Computed values

Within RPBE on r²SCAN geometries, a La-on-Mo substitution (LaMo) in Mo₃Si (No. 223) (rich limits from the elemental reference phases or the onset of spontaneous vacancy formation, neglecting secondary compound phases) (remark: not checked against measurements) is found to have a La impurity formation energy in the Mo-rich limit, referenced to bulk La of 3.65 eV and a La impurity formation energy in the Si-rich limit, referenced to bulk La of 3.24 eV.
A Hf-on-W substitution (HfW) in WC (No. 187) (rich limits from the elemental reference phases or the onset of spontaneous vacancy formation, neglecting secondary compound phases) was studied in RPBE on r²SCAN geometries (remark: not checked against measurements; may not be converged with the cell's size), where its Hf impurity formation energy in the W-rich limit, referenced to bulk Hf equals 0.81 eV and its Hf impurity formation energy in the C-rich limit, referenced to bulk Hf equals 0.40 eV.
Within PBEsol on r²SCAN geometries, Bi on N's site in Nb4N3 (I4/mmm) (the lowest of the inequivalent sites) (remark: not checked against measurements) is found to have an E_sol(Bi) vs. bulk Bi and N₂ of 11.17 eV.
A Na-on-Si substitution (NaSi) in Pd₂Si (No. 189) (lowest-energy inequivalent site) was studied in PBEsol on r²SCAN geometries (remark: not checked against measurements), where its solution energy of Na relative to bulk Na and bulk Si equals 2.42 eV.
Within r2SCAN, a Mo-on-Al substitution (MoAl) in AuAl₂ (No. 225) (remark: not checked against measurements; may not be converged with the cell's size) is found to have a solution energy of Mo relative to bulk Mo and bulk Al of 2.70 eV.
atomic Co incorporated interstitially in silicon-rich a-SiN:H ([H] = 13 at.%) (total cell charge 0, mean over cells of the lowest-energy site) was studied in HSE06 on r²SCAN geometries (remark: not checked against measurements; the glass is a bond-switching model; the glass settled further in some cells), where its solution energy referenced to the isolated Co atom equals -2.30 eV.
A Pt-on-Ni substitution (PtNi) in NiSi₂ (No. 225) (rich limits from the elemental reference phases or the onset of spontaneous vacancy formation, neglecting secondary compound phases) was studied in RPBE on r²SCAN geometries (remark: not checked against measurements), where its Pt impurity formation energy in the Ni-rich limit, referenced to bulk Pt equals -0.05 eV and its Pt impurity formation energy in the Si-rich limit, referenced to bulk Pt equals -0.99 eV.
A Fe-on-Al substitution (FeAl) in NbAl₃ (No. 139) (lowest-energy inequivalent site, rich limits bounded by the elemental phases or spontaneous vacancy formation, competing compounds not considered) was studied in optB86b-vdW on r²SCAN geometries (remark: not checked against measurements), where its Fe impurity formation energy in the Nb-rich limit, referenced to bulk Fe equals 0.77 eV and its Fe impurity formation energy in the Al-rich limit, referenced to bulk Fe equals 1.33 eV.
A S interstitial defect (Sᵢ) in IrSi (No. 62) (lowest-energy site, S coordinated by 1 Si and 3 Ir, host Si atoms pushed off their lattice sites, referenced to S₂ gas) was studied in PBEsol on rescaled r²SCAN geometries (remark: not checked against measurements), where its solution energy without ZPE correction equals 2.08 eV and its solution energy including r2SCAN zero-point energy equals 2.14 eV.